Computed values

formula, space group, case, method, remark, result
TiIrPt2 intermetallic, P4/mmm, -, DFT (PBEsol), -, average DOS within approximately ±0.4 eV of the Fermi level 0.503 states/eV per atom
CsH2N, -, "film, in (110) orientation,, thickness ≈ 10 Å, indices referred to the ordered cell", DFT (PBEsol), -, electron affinity χ 1.1 eV
NbSn2S6 (niobium tin sulfide), R-3, -, DFT-LDA, doubtful: it includes the strain energy of another functional's geometry, ΔH_f -0.7 eV atom⁻¹
Mg2LaTaN4 (magnesium lanthanum tantalum nitride), Pmn2_1, -, DD-r²SCANH, -, computed largest gap near E_F 3.929 eV; computed occupied-unoccupied gap 3.929 eV
Mn2Ni5Ge, Pbam, "neutral Ni vacancy (site 2 of 3), 32-atom cell, from the pure elements", BEEF-vdW, doubtful: it includes the strain energy of another functional's geometry, defect formation energy 1.2 eV
Sr2Cu2SSeF2, P4mm, "neutral Cu antisite on the Se site, 32-atom supercell", SOGGA, -, maximum spin magnetic moment on a single atom 0.071 μB
Ge2Bi2Se5, Cm, -, PET-OMAD-S (machine-learned potential), without LO-TO splitting, highest phonon wavenumber at q = 0 (without LO–TO splitting) 182 cm⁻¹
K2NaAg3C6N6, P-31m, -, HSE06 hybrid DFT, -, computed largest gap near E_F 3.993 eV; computed occupied-unoccupied gap 3.993 eV
Mo3Al2C (molybdenum aluminum carbide), P4_132, "Ni-on-Al substitution, 1 out of 8", WC, -, average DOS within approximately ±0.4 eV of the Fermi level 0.630 states/eV per atom
CaBiS2Cl, C2/m, "Ge substituting for Bi, 1 in 6", HSE06 hybrid DFT, doubtful, computed largest gap near E_F 1.424 eV
Rh2MoO6 (rhodium molybdenum oxide), P4_2/mnm, "neutral native O interstitial, 36-atom supercell", HSEsol, -, average DOS within approximately ±0.4 eV of the Fermi level 0.035 states/eV per atom
Zr2Sn intermetallic, I4/mmm, "(100) surface, 9.3 Å thick", GAM, doubtful: it includes the strain energy of another functional's geometry, surface energy γ 2.1 J m⁻²
SrPtTeO6(11-20) surface, P312, 10.5 Å thick, DFT-LDA, -, electron affinity χ 5.5 eV
W2MoAl, Ama2, -, HSE12, -, average DOS within approximately ±0.4 eV of the Fermi level 0.297 states/eV per atom
Co5Pt6Ni intermetallic, Immm, "neutral Pt-site vacancy (next to 6 Co, 2 Ni and 4 Pt), 36-atom cell, chemical potentials of the pure elements", MACE-MPA-0 (machine-learned potential), -, defect formation energy 1.9 eV
Mg3Ga intermetallic, R-3m, "(0001) surface, 9.9 Å thick", DFT (PBEsol), "doubtful: the k-mesh, or the interpolation on it, may be too coarse", electron work function 3.7 eV
MgZrCo2, Fm-3m, -, v2-sregTM, -, average DOS within approximately ±0.2 eV of the Fermi level 0.328 states/eV per atom; Fermi velocity averaged over the Fermi surface 3.263 10⁵ m/s
PtZn3, Pm-3m, "neutral Zn-on-Pt antisite, 32-atom cell", r2SCAN meta-GGA, -, "avg. 1NN radial relaxation around the defect (+ outward, − inward) 0.002 Å; max. displacement of host atoms 0.003 Å"
Ga2SeS4, I4/m, -, HLE17, doubtful, hole effective mass (harmonic mean over directions) 2.006 m0
LaRhPdSbAs, -, "film, in (100) orientation,, thickness ≈ 9 Å, indices referred to the ordered cell, Cu substituted for the outermost Rh", HSE03, -, computed E_gap 0.0 eV
IrRh3P8, P1, -, LC-ωPBE, -, computed E_gap 5.4 eV
Zr3Co2Ga4 intermetallic, C2/m, "(110) surface, 14.9 Å thick", HSE06 hybrid DFT, -, computed E_gap 0.0 eV
YCoAl5 intermetallic, P4/mmm, "Fe-on-Co substitution, x_Fe = 16.7%", OFR2, -, average DOS within approximately ±0.4 eV of the Fermi level 0.321 states/eV per atom
MgScIr2Ga2 intermetallic, -, "film, in (11-20) orientation,, around 9 angstroms thick, outermost gallium swapped out for germanium", vdW-DF-cx, doubtful, average DOS within approximately ±0.2 eV of the Fermi level 0.462 states/eV per atom
Rb4Hg2O (rubidium mercury oxide), C2/m, "(010) surface, 4.2 Å thick", r²SCAN+D3(BJ)-ATM, -, average DOS within approximately ±0.2 eV of the Fermi level 0.635 states/eV per atom
Mn3Fe intermetallic, I4/mmm, "(100) surface, 5.2 Å thick", DFT (PBEsol), doubtful, mean distance to the closest neighbouring atom 2.392 Å; z_max − z_min of the slab's atomic positions 3.472 Å; shortest interatomic contact 2.372 Å
BaMgBiH (barium magnesium bismuth hydride), P4/nmm, "(100) surface, 4.7 Å thick", DFT (PBEsol), -, surface energy γ 0.6 J m⁻²
Hf2AlSi2 (hafnium aluminum silicide), Immm, "neutral Si-site vacancy, 30-atom cell, chemical potentials of the pure elements", optB88-vdW, doubtful: it includes the strain energy of another functional's geometry, defect formation energy 0.9 eV
InTaO4 (indium tantalum oxide), Cmmm, -, LC-ωPBE, -, computed largest gap near E_F 9.792 eV; computed occupied-unoccupied gap 9.792 eV
Co3Al2Si (cobalt aluminum silicide), P4/mmm, "(110) surface, 5.9 Å thick", HISS, -, computed E_gap 0.0 eV
Zr6AlGa2N3, C2/m, -, HSEsol, -, V/N 16 Å^3/atom
ScHf2Zr4Ti intermetallic, P4/mmm, "Pb-on-Ti substitution, 1 out of 4", HSE06 hybrid DFT, doubtful: it includes the strain energy of another functional's geometry, substitution energy E_sub -1.3 eV